According to r2SCAN+rVV10, the (100) surface plane of La2RhBi4 intermetallic (space group #115) (terminated by a half layer of LaBi2 over LaRhBi2) has a surface energy of 0.92 J/m2.
According to DFT-r2SCAN, the (101) surface plane of MnAl (manganese aluminum) (space group #51) (terminated by Al over Mn and Al) has a surface energy of 1.80 J/m2.
According to DFT-r2SCAN, the (111) surface plane of thorium osmium boride (ThOs2B2) (space group #70) (terminated by Th over B) has a surface energy of 1.99 J/m2.
At the DFT-r2SCAN level, the (10-11) surface plane of zirconium aluminum oxide (Zr10Al6O) (space group #162) (terminated by a half layer of Zr2O over Al) shows a surface energy of 1.79 J/m2.
At the DFT-r2SCAN level, the (100) surface plane of Y3Ga5 intermetallic (space group #62) (terminated by Ga over Y) shows a surface energy of 1.23 J/m2.
At the r2SCAN+rVV10 level, the (11-1) surface plane of cesium tin selenide (CsSnSe3) (space group #2) (terminated by Se over Se and SnSe) shows a surface energy of 0.26 J/m2.
At the DFT-r2SCAN level, the (010) surface plane of magnesium gallium vanadium nitride (Mg2GaVN4) (space group #31) (terminated by Mg2N2 over GaVN) shows a surface energy of 1.36 J/m2.
At the r2SCAN+rVV10 level, the (010) surface plane of Cd4Te3S (space group #31) (terminated by Cd2Te2 over CdS) shows a surface energy of 0.36 J/m2.
According to r2SCAN+rVV10, the (101) surface of PaCl4 (space group I41/amd) (ending in Cl over Cl and 2 Cl) has a surface energy of 0.24 J/m2.
According to DFT-r2SCAN, the (10-1) surface plane of bismuth iridium oxide (BiIrO4) (space group #14) (terminated by Bi over IrO) has a surface energy of 1.01 J/m2.
According to DFT-r2SCAN, the (100) surface plane of Wadsley–Roth VNb9O25 (terminated by O over Nb (out of NbO), O (out of NbO2), a half layer of O, NbO (out of NbO2), O (out of NbO) and O) has a surface energy of 0.98 J/m2.
At the DFT-r2SCAN level, the (0001) surface plane of beta-divanadium nitride (space group #162) (terminated by a half layer of N over 3 V) shows a surface energy of 3.28 J/m2.
At the DFT-r2SCAN level, the (001) surface plane of Mo3InMgLiO12 (space group #2) (terminated by 3 O over In) shows a surface energy of 0.57 J/m2.
At the DFT-r2SCAN level, the (10-11) surface plane of barium tungsten oxide (Ba3W2O9) (space group #167) (terminated by O (out of BaO2) over BaO (out of BaO2) and O) shows a surface energy of 0.74 J/m2.
At the DFT-r2SCAN level, the (10-10) surface of hP16-WB3 (space group P63/mmc) (ending in WB4 over W2B4) shows a surface energy of 3.63 J/m2.
At the DFT-r2SCAN level, the (110) surface plane of M-type gadolinium tantalate (terminated by GdO over O) shows a surface energy of 1.19 J/m2.
According to DFT-r2SCAN, the (011) surface plane of V6ZnAl5 intermetallic (space group #71) (terminated by a half layer of Zn over V) has a surface energy of 2.17 J/m2.
According to DFT-r2SCAN, the (100) surface plane of Heusler MnNi2Sb (space group #225) (terminated by a half layer of Ni over MnSb) has a surface energy of 1.46 J/m2.
At the DFT-r2SCAN level, the (11-20) surface plane of zinc indium gallium oxide (Zn2InGaO5) (space group #194) (terminated by Zn2InGaO5 over Zn2InGaO5) shows a surface energy of 1.23 J/m2.
According to r2SCAN+rVV10, the (110) surface plane of La4Se3S (space group #65) (terminated by a half layer of Se over 2 La) has a surface energy of 1.29 J/m2.
According to DFT-r2SCAN, the (111) surface plane of Zn2BaSi2O7 (space group #63) (terminated by Ba over 2 O) has a surface energy of 0.82 J/m2.
According to DFT-r2SCAN, the (100) surface plane of Pb4Zr3TiO12 (PZT 75/25) (space group #107) (terminated by a half layer of Pb4O4 over Zr3TiO8) has a surface energy of 0.88 J/m2.
According to DFT-r2SCAN, the (001) surface plane of tetragonal SFRO (terminated by a half layer of Sr2O2 over FeReO4) has a surface energy of 1.27 J/m2.
At the DFT-r2SCAN level, the (010) surface plane of LaCO (space group #12) (terminated by LaCO over LaCO) shows a surface energy of 0.89 J/m2.